compound  space group  system  functional  remark  result
Li2AgPb  F-43m  -  r²SCAN  -  density of states within about 0.2 eV of the Fermi energy 0.261 states/eV per atom; average v<sub>F</sub> 10.41 10⁵ m/s
AgNi<sub>2</sub>Co<sub>2</sub>  R-3m  -  GGA-PBEsol  -  density of states within about 0.2 eV of the Fermi energy 1.218 states/eV per atom; spin polarisation near the Fermi level -73.93 %; largest local magnetic moment (spin contribution) 1.728 μB
Ru<sub>2</sub>CaSrO<sub>6</sub>  I-42m  [110] axis strained uniaxially by +1.5%  GGA-PBEsol  -  density of states within about 0.2 eV of the Fermi energy 0.761 states/eV per atom; spin polarisation near the Fermi level -24.88 %; largest local magnetic moment (spin contribution) 0.252 μB; E<sub>strain</sub> 1.121 meV/atom; σ (uniaxial, tension positive) 0.281 GPa
MoReTe4  P-6m2  at 1 GPa  r2SCAN+rVV10  -  density of states within about 0.2 eV of the Fermi energy 0.316 states/eV per atom; spin polarisation near the Fermi level 79.50 %
bcc Ru  -  -  WC  -  density of states within about 0.2 eV of the Fermi energy 1.969 states/eV per atom; average v<sub>F</sub> 3.643 10⁵ m/s
Mn<sub>2</sub>In<sub>2</sub>N<sub>3</sub>Cl<sub>3</sub>  P-6m2  -  PBE+U  -  density of states within about 0.2 eV of the Fermi energy 0.171 states/eV per atom; spin polarisation near the Fermi level 18.10 %; largest local magnetic moment (spin contribution) 4.366 μB
Ge2Ga2Te5  P-3m1  +2.4% biaxial strain in the (0001) plane, other dimensions held  BLYP  doubtful: the k-mesh, or the interpolation on it, may be too coarse  density of states within about 0.2 eV of the Fermi energy 0.348 states/eV per atom
NbTiGe<sub>4</sub>  Amm2  -  PBEsol+SOC  -  density of states within about 0.2 eV of the Fermi energy 0.562 states/eV per atom
fcc Cu  -  -  SCAN  -  density of states within about 0.2 eV of the Fermi energy 0.285 states/eV per atom; average v<sub>F</sub> 11.44 10⁵ m/s
InSb  I-4m2  at the lattice parameters of GaSb  GGA-PBEsol  -  density of states within about 0.2 eV of the Fermi energy 0.343 states/eV per atom; average v<sub>F</sub> 13.10 10⁵ m/s
SnCuAg<sub>2</sub>  Pmm2  -  LDA (VWN)  -  density of states within about 0.2 eV of the Fermi energy 0.279 states/eV per atom
GeScInSe4  I-4m2  -  GGA-PBE  -  density of states within about 0.2 eV of the Fermi energy 0.228 states/eV per atom